Simulation summary

| Formula | Case | Theory | Remark | Binding energy (positive if bound) relative to interstitial H 7.0 Å into the 4H-SiC (Fermi level at mid-gap of 4H-SiC) [eV] | Binding energy (positive if bound) relative to interstitial H 7.0 Å into the 4H-SiC (Fermi level at the CBM of 4H-SiC) [eV] |
|---|---|---|---|---|---|
| C dangling bond (backed by three Si, a C adatom over a second-layer C) with added H near the interface of SiO2 on the polar faces of 4H-SiC | 0.4 Å into the amorphous SiO2 from interface 1, the Si face, (0001), of 4H-SiC against SiO2 | HSE06 hybrid DFT | one site in one model; a lower structure may be missing; this method missed its lab check | 3.63 | 3.43 |